Simulation summary

Zr$_{3}$Cr$_{2}$N$_{5}$ [C2/m], neutral point defect v$_{\mathrm{Zr}}$ (site 2 of 2), 30-atom simulation cell, with respect to the elemental phases
functional: PBEsol
E$_{f}$: 3.19 eV

InGa$_{6}$Sb$_{7}$ [R3m], neutral point defect Cu$_{\mathrm{i}}$, 42-atom simulation cell, with respect to the elemental phases
functional: LDA
remark: doubtful: it includes the strain energy of another functional's geometry
E$_{f}$: 1.23 eV

ZrP$_{2}$O$_{6}$F$_{2}$, neutral point defect v$_{\mathrm{O}}$ in a sheet, 33-atom simulation cell, with respect to the elemental phases
functional: HSE06
E$_{f}$: 4.61 eV

Y$_{2}$ScInN$_{4}$ [Pmm2], neutral point defect Sc$_{\mathrm{Y}}$ (site 1 of 2), 32-atom simulation cell, with respect to the elemental phases
functional: r2SCAN+D3(BJ)-ATM
E$_{f}$: -0.26 eV

AuCu$_{4}$Sn [F-43m], neutral point defect Au$_{\mathrm{Sn}}$, 24-atom simulation cell, with respect to the elemental phases
functional: r2SCAN
remark: doubtful
E$_{f}$: -0.03 eV

Cs$_{2}$CaSe$_{2}$ [C2/c], neutral point defect O$_{\mathrm{i}}$, 30-atom simulation cell, with respect to the elemental phases
functional: r2SCAN
remark: doubtful: it includes the strain energy of another functional's geometry
E$_{f}$: -1.39 eV

La$_{8}$SnBi$_{3}$Te$_{4}$ [R-3m], neutral point defect v$_{\mathrm{La}}$ (next to 3 Bi and 3 Te), 32-atom simulation cell, with respect to the elemental phases
functional: PET-OMat-S (machine-learned potential)
E$_{f}$: 2.54 eV

Ta2Nb2MoP5 [P-6m2], neutral Ta interstitial, 30-atom cell, from the pure elements
functional: SevenNet-l3i5 (machine-learned potential)
E$_{f}$: 6.09 eV

Sc$_{6}$Sn$_{2}$Ge [P31m], neutral point defect v$_{\mathrm{Sc}}$ (11-fold site), 27-atom simulation cell, with respect to the elemental phases
functional: LDA
remark: doubtful: it includes the strain energy of another functional's geometry
E$_{f}$: 2.41 eV

Cd$_{3}$Zn$_{4}$S$_{7}$ [Cm], neutral point defect S$_{\mathrm{i}}$, 28-atom simulation cell, with respect to the elemental phases
functional: PET-OMat-S (machine-learned potential)
E$_{f}$: 1.61 eV

CoPtNi$_{3}$ [I4mm], neutral point defect Ni$_{\mathrm{Pt}}$, 25-atom simulation cell, with respect to the elemental phases
functional: PBEsol
E$_{f}$: -0.17 eV

SrAuSi [P6$_{3}$/mmc], neutral point defect v$_{\mathrm{Au}}$, 24-atom simulation cell, with respect to the elemental phases
functional: PET-OMat-S (machine-learned potential)
E$_{f}$: 2.16 eV

In$_{3}$Ga$_{3}$P$_{2}$As$_{4}$ [P1], neutral point defect v$_{\mathrm{As}}$ (site 4 of 4), 24-atom simulation cell, with respect to the elemental phases
functional: PET-MAD-S 1.6 (machine-learned potential)
E$_{f}$: 2.77 eV

SnGe$_{2}$Si$_{4}$ [R3m], neutral point defect v$_{\mathrm{Si}}$ (site 5 of 8), 42-atom simulation cell, with respect to the elemental phases
functional: PBEsol
remark: doubtful: it relaxed to a cell whose proportions differ from the given one's by over 8%
E$_{f}$: 1.00 eV

GaAl$_{2}$PSb$_{2}$ [P3m1], neutral point defect P$_{\mathrm{Sb}}$ (next to 3 Al and 1 Ga), 54-atom simulation cell, with respect to the elemental phases
functional: r2SCAN+SOC
remark: doubtful: it includes the strain energy of another functional's geometry
E$_{f}$: -0.78 eV

Hf$_{5}$AlSn$_{2}$ [C2/c], neutral point defect Sn$_{\mathrm{Al}}$, 32-atom simulation cell, with respect to the elemental phases
functional: r2SCAN
E$_{f}$: -0.02 eV

Sn$_{2}$Ge$_{5}$Si [Pmm2], neutral point defect v$_{\mathrm{Ge}}$ (site 3 of 5), 32-atom simulation cell, with respect to the elemental phases
functional: LDA
remark: doubtful
E$_{f}$: 2.21 eV

Ca6ZnAl [C2/m], neutral Zn vacancy, 32-atom cell, from the pure elements
functional: r2SCAN
E$_{f}$: 0.89 eV

Ni$_{2}$H [P-3m1], neutral point defect v$_{\mathrm{H}}$, Ni-rich limit, 27-atom supercell
functional: r2SCAN
E$_{f}$: 0.21 eV

CuIn$_{5}$S$_{4}$Se$_{4}$ [P-42m], neutral point defect S$_{\mathrm{Se}}$, 28-atom simulation cell, with respect to the elemental phases
functional: PBEsol
E$_{f}$: -0.12 eV

Zr$_{2}$CuAs$_{4}$ [P-4m2], neutral point defect v$_{\mathrm{As}}$ (site 2 of 3), 28-atom simulation cell, with respect to the elemental phases
functional: PBEsol
remark: doubtful
E$_{f}$: 0.51 eV

CdHgZn$_{2}$Te$_{4}$ [Amm2], neutral point defect v$_{\mathrm{Te}}$ (next to 1 Cd, 1 Hg and 2 Zn), 32-atom simulation cell, with respect to the elemental phases
functional: MS1
remark: doubtful: it includes the strain energy of another functional's geometry
E$_{f}$: 2.00 eV

Ta3WTi2C6 [P-1], neutral Ta-on-Ti antisite, 24-atom cell, from the pure elements
functional: r2SCAN
E$_{f}$: 0.77 eV

NbPd$_{14}$Al [P4/mmm], neutral point defect v$_{\mathrm{Pd}}$ (site 4 of 5), 32-atom simulation cell, with respect to the elemental phases
functional: r2SCAN
E$_{f}$: 1.22 eV